Computed values

At the DFT (r2SCAN) level, ScZrIn₂ (#47) shows a number of electrons in occupied 5p states per In atom of 2.4 and a centroid of the occupied In 5p PDOS (E_F = 0) of -2.68 eV.
According to DFT (r2SCAN), Sc₂AgSn (#123) has a number of electrons in occupied 3d states per Sc atom of 1.9, a centroid of the occupied Sc 3d PDOS (E_F = 0) of -1.70 eV, a number of electrons in occupied 4d states per Ag atom of 9.8, a centroid of the occupied Ag 4d PDOS (E_F = 0) of -5.18 eV, a number of electrons in occupied 5s states per Sn atom of 1.5 and a centroid of the occupied Sn 5s PDOS (E_F = 0) of -7.88 eV.
At the DFT (r2SCAN) level, La₂Pd₂O₅ (#84) shows a number of electrons in occupied 5d states per La atom of 1.2, an occupied La 5d band center relative to the valence band maximum of -3.26 eV, a number of electrons in occupied 4f states per La atom of 0.2, an occupied La 4f band center relative to the valence band maximum of -2.17 eV, a number of electrons in occupied 4d states per Pd atom of 8.6 and an occupied Pd 4d band center relative to the valence band maximum of -2.27 eV.
At the DFT (r2SCAN) level, Ta4InSiC2 (P-6m2) shows a number of electrons in occupied 3p states per Si atom of 2.9, a centroid of the occupied Si 3p PDOS (E_F = 0) of -3.63 eV, a number of electrons in occupied 2p states per C atom of 3.3 and a centroid of the occupied C 2p PDOS (E_F = 0) of -5.24 eV.
According to DFT (r2SCAN), Au₅Zn₄Sn (#123) has a number of electrons in occupied 5p states per Sn atom of 2.7 and a centroid of the occupied Sn 5p PDOS (E_F = 0) of -4.09 eV.
According to DFT (r2SCAN), Sc3Pt3CuGe2 (P-62m) has a number of electrons in occupied 4s states per Ge atom of 1.4, a centroid of the occupied Ge 4s PDOS (E_F = 0) of -9.40 eV, a number of electrons in occupied 4p states per Ge atom of 3.2 and a centroid of the occupied Ge 4p PDOS (E_F = 0) of -3.36 eV.
At the DFT (r2SCAN) level, Hf₃CoRh₂ (#123) shows a number of electrons in occupied 5d states per Hf atom of 3.0, a centroid of the occupied Hf 5d PDOS (E_F = 0) of -3.04 eV, a number of electrons in occupied 3d states per Co atom of 7.7, a centroid of the occupied Co 3d PDOS (E_F = 0) of -2.68 eV, a number of electrons in occupied 4d states per Rh atom of 8.3 and a centroid of the occupied Rh 4d PDOS (E_F = 0) of -3.47 eV.
At the DFT (r2SCAN) level, VPd₆In (#123) shows a number of electrons in occupied 5p states per In atom of 1.9 and a centroid of the occupied In 5p PDOS (E_F = 0) of -3.78 eV.
According to r2SCAN+rVV10, C16H17BrClNO2 (P-1) has a number of electrons in occupied 2p states per N atom of 3.2, an occupied N 2p band center relative to the valence band maximum of -4.40 eV, a number of electrons in occupied 4p states per Br atom of 5.0, an occupied Br 4p band center relative to the valence band maximum of -2.12 eV, a number of electrons in occupied 3p states per Cl atom of 5.1 and an occupied Cl 3p band center relative to the valence band maximum of -2.28 eV.
According to r2SCAN+rVV10, Ba4Bi2O (I4mm) has a number of electrons in occupied 2p states per O atom of 5.3 and an occupied O 2p band center relative to the valence band maximum of -2.95 eV.
According to DFT (r2SCAN), Cd₄Be₃Si₃O₁₂S (#218) has a number of electrons in occupied 3p states per S atom of 5.2 and an occupied S 3p band center relative to the valence band maximum of -1.11 eV.
At the r2SCAN+rVV10 level, UCl₄F (#87) shows a number of electrons in occupied 2p states per F atom of 5.4 and an occupied F 2p band center relative to the valence band maximum of -5.43 eV.
At the DFT (r2SCAN) level, MoFe₃ (#225) shows a number of electrons in occupied 4d states per Mo atom of 5.4, a centroid of the occupied Mo 4d PDOS (E_F = 0) of -2.88 eV, a number of electrons in occupied 3d states per Fe atom of 6.7 and a centroid of the occupied Fe 3d PDOS (E_F = 0) of -2.57 eV.
At the DFT (r2SCAN) level, Pt₃ZnSi₅ (#15) shows a number of electrons in occupied 5d states per Pt atom of 8.9, a centroid of the occupied Pt 5d PDOS (E_F = 0) of -5.05 eV, a number of electrons in occupied 3d states per Zn atom of 10, a centroid of the occupied Zn 3d PDOS (E_F = 0) of -7.59 eV, a number of electrons in occupied 3p states per Si atom of 2.8 and a centroid of the occupied Si 3p PDOS (E_F = 0) of -4.54 eV.
At the DFT (r2SCAN) level, BaHo₂ZnO₅ (#62) shows a number of electrons in occupied 2p states per O atom of 5.1 and an occupied O 2p band center relative to the valence band maximum of -2.13 eV.
According to DFT (r2SCAN), Ag₃MnPd₃O₈ (#12) has a number of electrons in occupied 2p states per O atom of 4.9 and a centroid of the occupied O 2p PDOS (E_F = 0) of -4.77 eV.
At the r2SCAN+rVV10 level, Cs2Ra2O3 (P21/c) shows a number of electrons in occupied 5p states per Cs atom of 5.9, an occupied Cs 5p band center relative to the valence band maximum of -8.83 eV, a number of electrons in occupied 2p states per O atom of 5.4 and an occupied O 2p band center relative to the valence band maximum of -1.17 eV.
According to DFT (r2SCAN), SrTiOsO₆ (#5) has a number of electrons in occupied 3d states per Ti atom of 2.0, an occupied Ti 3d band center relative to the valence band maximum of -4.23 eV, a number of electrons in occupied 5d states per Os atom of 5.0, an occupied Os 5d band center relative to the valence band maximum of -5.39 eV, a number of electrons in occupied 2p states per O atom of 4.9 and an occupied O 2p band center relative to the valence band maximum of -3.67 eV.
According to r2SCAN+rVV10, C₄H₉N₃O₂ (#14) has a number of electrons in occupied 2p states per C atom of 2.4, an occupied C 2p band center relative to the valence band maximum of -5.57 eV, a number of electrons in occupied 1s states per H atom of 0.6, an occupied H 1s band center relative to the valence band maximum of -6.05 eV, a number of electrons in occupied 2p states per O atom of 4.7 and an occupied O 2p band center relative to the valence band maximum of -2.80 eV.
At the DFT (r2SCAN) level, Y₆C₂NTe₃ (#12) shows a number of electrons in occupied 4d states per Y atom of 1.8, a centroid of the occupied Y 4d PDOS (E_F = 0) of -3.07 eV, a number of electrons in occupied 2p states per C atom of 3.4, a centroid of the occupied C 2p PDOS (E_F = 0) of -2.06 eV, a number of electrons in occupied 2p states per N atom of 4.2 and a centroid of the occupied N 2p PDOS (E_F = 0) of -3.33 eV.
According to DFT (r2SCAN), Ba₂RhCuGa₆ (#166) has a number of electrons in occupied 5p states per Ba atom of 5.9, a centroid of the occupied Ba 5p PDOS (E_F = 0) of -13.94 eV, a number of electrons in occupied 4d states per Rh atom of 8.4, a centroid of the occupied Rh 4d PDOS (E_F = 0) of -2.86 eV, a number of electrons in occupied 3d states per Cu atom of 9.7 and a centroid of the occupied Cu 3d PDOS (E_F = 0) of -3.47 eV.
According to DFT (r2SCAN), HfZrPd₄Al₂ (#187) has a number of electrons in occupied 3p states per Al atom of 2.3 and a centroid of the occupied Al 3p PDOS (E_F = 0) of -2.97 eV.
At the r2SCAN+rVV10 level, C7H16N6O3 (P-1) shows a number of electrons in occupied 2p states per C atom of 2.6, an occupied C 2p band center relative to the valence band maximum of -5.94 eV, a number of electrons in occupied 1s states per H atom of 0.5, an occupied H 1s band center relative to the valence band maximum of -7.04 eV, a number of electrons in occupied 2p states per O atom of 4.9 and an occupied O 2p band center relative to the valence band maximum of -4.67 eV.
At the DFT (r2SCAN) level, Pb4Sn2Sb2O13 (Imm2) shows a number of electrons in occupied 2p states per O atom of 5.0 and an occupied O 2p band center relative to the valence band maximum of -2.51 eV.